Simulation summary

With MACE-MPA-0 (machine-learned potential), we obtain for Ag3Tl2BiO6 (space group C2/m) (remark: doubtful: the cell and its end members may not have kept one structure) an energy of mixing from AgTlO2 and AgBiO2 in the R-3m structure of -16.85 meV/atom.